First-principles data

Within r2SCAN meta-GGA, the (11-20) surface of RbMoTeO6 (P312) (10.7 Å film) is found to have a surface formation energy of -0.10 J m-2.

the ordered Cd₀.₂Hg₀.₆Zn₀.₂Te(112̄0) surface (#160) (6.8 Å thick film) was studied in BEEF-vdW, where its ionization potential equals 5.26 eV.